DFT results

[HSEsol+SOC] MgCuAs, (11-20) film, about 8 Å thick (on the ordered crystal's own axes), with Cd for the outermost Mg: calculated direct band gap = 0.674 eV
[HSE06 hybrid DFT] CaZn2GaSi [I-4m2, #119], Cd incorporated on the Ga sublattice, 1 out of 5: density of states within about 0.4 eV of the Fermi energy = 0.212 states/eV per atom
[TASK] NaAcPb2SeS3 [Imm2, #44]: hole effective mass (harmonic mean over directions) = 0.526 m_e
[MS-PBEl] B5PAs3Sb (11-20) [R3m, #160], 5.1 Å thick film (remark: doubtful: it includes the strain energy of another functional's geometry): specific surface energy = 1.35 J m-2
[rVV10] ordered MoVS1.5Te2.5 [P3m1, #156], neutral Mo vacancy (site 1 of 2), supercell size: 36 atoms: mean outward NN displacement Δr around the defect = 0.034 angstrom, maximum host-atom displacement Δr_max = 0.228 angstrom
[PET-OMat-S (machine-learned potential)] Rb2SbF5 [Cmcm], Pb substituting for Sb, 1 in 4: substitutional energy = 1.74 eV
[HISS] HfVSn2O8 [Immm, #71]: bulk modulus = 246 GPa
[DFT-LDA] CaBi2S4, neutral Bi vacancy in a sheet, supercell size: 28 atoms (remark: doubtful): electron affinity (EA) = 5.35 eV
[HSE06 hybrid DFT] La3Zn2Al [P4/mmm], (110) surface, 5.2 Å film (remark: doubtful: it includes the strain energy of another functional's geometry): specific surface energy = 0.85 J m-2
[HSE06 hybrid DFT] Nb4W2Mo3 (11-20) [P-3m1, #164], 6.8 Å thick film: work function Φ = 4.73 eV
[MACE-MPA-0 (machine-learned potential)] Y3Cu2 (110) [Cmmm, #65], 8.5 Å thick film: specific surface energy = 0.99 J m-2
[MN15] Sn2SO3 [R-3m, #166] (remark: doubtful: it includes the strain energy of another functional's geometry): ΔE_mix vs. Fd-3m SnS2 and Fd-3m SnO2 = -14.58 meV/atom
[PET-OMat-S (machine-learned potential)] FeCoPt2 [I4/mmm, #139], neutral Fe vacancy, 32-atom host supercell, chemical potentials taken from the elemental phases: energy of formation = 1.68 eV
[SCAN+rVV10] PtPdTe3S, Ni substituting for Pt in a sheet, 1 in 4: density of states within about 0.4 eV of the Fermi energy = 0.405 states/eV per atom
[HSE06 hybrid DFT] HgTlCl (100) [P4/nmm, #129], 8.7 Å thick film: IP = 5.35 eV
[rev-vdW-DF2] Na2Li2SrP2 [R-3m, #166] (remark: doubtful): hole effective mass (harmonic mean over directions) = 0.418 m_e
[GGA-PBEsol] CdHg2S2Se [Cmc21], Te substituting for S, 1 in 12: substitutional energy = 0.40 eV
[r2SCAN+SOC] Ge3Si7C2 [P3m1]: density of states within about 0.4 eV of the Fermi energy = 0.079 states/eV per atom
[HSE06 hybrid DFT] MgSbSe2I (100) [C2/m, #12], 19.8 Å thick film: calculated electronic band gap = 1.57 eV
[HSE06 hybrid DFT] Co8In (001) [I4/mmm, #139], 7.1 Å thick film: calculated electronic band gap = 0.00 eV
[DFT-LDA] TaWV2S8 [Pmm2, #25]: density of states within about 0.4 eV of the Fermi energy = 0.625 states/eV per atom, DOS spin polarization near E_F = -0.08 %, maximum spin magnetic moment on a single atom = 0.146 Bohr magnetons
[HSE06 hybrid DFT] BaPtGa [P213, #198]: density of states within about 0.4 eV of the Fermi energy = 0.519 states/eV per atom
[WC] Sn2O3 (tin sesquioxide), P incorporated on the Sn sublattice (6-fold site) in a sheet, 1 out of 12 (remark: doubtful): net spin magnetic moment per cell = 0.333 Bohr magnetons, maximum spin magnetic moment on a single atom = 0.020 Bohr magnetons
[BEEF-vdW] Ca2PdAu (110) [Fm-3m, #225], 7.5 Å thick film (remark: doubtful: it includes the strain energy of another functional's geometry): specific surface energy = 0.67 J m-2